With r2SCAN+rVV10, we obtain for the etch step (*O)2SiF2 + HCl(g) → (*O)SiClF2 + *OH (HCl breaking the Si-O back bond) on F-covered SiO₂(0001) (α-quartz, 9.7 F/nm²) (in-plane cell area of 1.44 nm²) (remark: one edge is a state of the slab's back) a slab valence band maximum (VBM) including surface states, relative to vacuum, before reaction of -9.36 eV and a lowest unoccupied orbital energy of the initial slab on the absolute vacuum scale of -2.79 eV.
Calculations on Si(111):H (one H atop each top-layer Si atom) at an added H coverage of 6.9 per nm² (cell area 1.15 nm²) with r2SCAN+rVV10 (remark: a rebuilt layer, which a real surface needn't reach; this method missed its lab check on level shifts) yield a highest occupied state of the slab relative to the vacuum level of -5.06 eV and a CBM of the slab vs. vacuum of -3.66 eV.